Calculated properties

At the derived from diffusion Monte Carlo on cohesion (with LDA's fixed nodes) and from the RPA on formation and cohesion (on r2SCAN's orbitals) level, B6Sb [R-3m] shows a shortfall of the RPA's cohesive energy of 0.36 eV per atom.

At the r²SCAN level, In1 O4 Pa1 [C2/c] shows a formation energy of -2.98 eV per atom.

According to r²SCAN, Rh5AuC4 [P21/m] has a magnetic moment of 0.00 μB per atom.

According to r²SCAN, La1 O12 W4 [Im-3m] has a formation energy of -2.55 eV per atom.

At the r²SCAN level, Mn3 Si1 [P63/mmc] shows a magnetisation with spins free to turn of 0.00 T and a lead of the lowest order, collinear or not, over parallel spins of 184 meV per magnetic atom.

According to r²SCAN, In1 Mg1 O2 [I4/mmm] has a formation energy of -2.22 eV per atom.

At the r²SCAN level, Er1 O5 Sb1 Zr1 [P2/c] shows a volume of 14.4 Å³ per atom.

According to r2SCAN+U, ScMoO3 [R-3] has a shear modulus of 72 GPa and a Young's modulus of 193 GPa.

According to r²SCAN, H6 Ir1 Na1 Y1 [F-43m] has a formation energy of -0.55 eV per atom.

At the r²SCAN level, the (110) surface plane of B6 La1 Mn1 V1 [Imm2] shows a surface energy of 2.25 J/m².

At the r2SCAN+U level, Co1 Mg2 O6 W1 [C2/m] shows a volume of 11.4 Å³ per atom.

According to r2SCAN+rVV10, O6 Re1 U1 [P21/m] has a lead of parallel spins over the best other order of -16 meV per magnetic atom.